{"formula": "h-boron nitride", "sg": "P63/mmc, #194", "case": "Mg at the B position (MgB), μ_tot(q = 0) = 1 μB, μ_tot(q = -1) = 0 μB", "xc": "HSE06", "remark": "it has rearranged away from the named sites; such barriers missed their lab check, and real ones can be far lower", "nonradiative hole capture barrier in the Marcus approximation, charge state -1 before capture [eV]": 0.60}
{"formula": "TiBr4(ads) on TiSi2(111) (C54 phase, Si-terminated, precovered with CH3 at 8.8 × 10¹⁴ cm⁻²)", "case": "1.36 nm² surface supercell", "xc": "RPBE//rev-vdW-DF2", "remark": "the same calculation in rev-vdW-DF2 missed its lab check on clean surfaces; the surface itself rearranges; an adsorbed state may be short-lived; may include a further rebuilding of the surface; it binds differently on the clean surface", "adsorption energy difference from the bare surface (positive if weaker) [eV]": -0.42}
{"formula": "(101)-oriented alpha-cristobalite SiO2 with 4.9 Q3 Si-OH surface sites per nm²", "case": "band of the O-C stretch of CH2 bonded to C and O (mixed with the skeletal bend at CH2 bonded to C and O; rock of CH2 bonded to C and O; the lower in wavenumber of 2 such; one mode per cell) at the reacting site after the step O-HfCl3* + glycol → O-HfCl2(OCH2CH2OH)* + HCl (earlier: HfCl4 binds at O-H and loses Cl as HCl), 1.6 nm² supercell", "xc": "rev-vdW-DF2", "remark": "not checked against measurements; the product may have lower forms", "per-cell infrared absorption intensity for light polarized normal to the surface [km/mol]": 6.1}
{"formula": "amorphous ternary oxide containing indium and gallium in a mole ratio of 2 to 1", "case": "In atom (bonded to 5 O; to 6 O without the defect; 2.54 Å from the defect) at interstitial H (charge +1; as a hydroxyl; nearest metals In at 2.5 Å, Ga at 2.6 Å, In at 2.6 Å, Ga at 2.8 Å and In at 2.8 Å)", "xc": "HSE06 on r2SCAN geometries", "remark": "such values missed their lab check, which had only other elements; a learned potential made the glass", "¹¹⁵In quadrupolar coupling constant C_Q [MHz]": -210}
{"formula": "Hf0.5Zr0.5O2:Li (6.25 cat%) in the monoclinic P21/c phase with compensating V_O on 4.69% of sites", "case": "cell and ions relaxed to zero stress, single Hf15Zr15Li2O61 SQS cell", "xc": "r2SCAN+rVV10", "remark": "not checked against measurements", "smallest pseudocubic lattice constant [Å]": 5.127, "bpc (apc ≤ bpc ≤ cpc) [Å]": 5.158, "length of the longest pseudocubic cell edge [Å]": 5.297}
{"formula": "amorphous In-Zn oxide (In:Zn = 2:1)", "case": "In atom (bonded to 5 O at 2.09 to 2.25 Å), defect-free, quenched sample 6", "xc": "HSE06 on r2SCAN geometries", "remark": "such values missed their lab check, which had only other elements; a learned potential made the glass", "¹¹⁵In quadrupolar coupling constant C_Q [MHz]": -230}
{"formula": "bare anatase TiO2(101)", "case": "ligand transfer O* + CCl4 → O-CCl3* + Cl*, which hands Cl to a top Ti atom (originally bonded to 5 O), surface unit cell of 1.55 nm²", "xc": "rev-vdW-DF2//r2SCAN+rVV10", "remark": "not checked against measurements; the saddle may be that of another motion", "reaction barrier with respect to the adsorbed reactant [eV]": 1.23, "apparent activation barrier relative to the separated reactants [eV]": 0.77, "transition-state energy relative to the final state, ETS − EFS [eV]": 2.15, "overall activation barrier (maximum energy increase from any state to a subsequent one) [eV]": 1.23}
{"formula": "a-Al2O3-coated a-InGaZn4O7", "case": "O atom (bonded to 2 Zn at 1.89 to 1.93 Å and 1 In at 2.01 Å; 6.0 Å from the defect's centre; 6.3 Å into the amorphous InGaZn4O7 from the interface) at N on O's site with added H (charge +5; spin moment 1 μB; 6.7 Å into the amorphous InGaZn4O7 from the interface) in a stack", "xc": "HSE06", "remark": "one small model of the interface; includes a wider rearrangement of the stack; an unsure alignment; atoms move off their sites", "ground-state intrinsic atomic orbital (IAO) charge on the oxygen atom [e]": -1.18}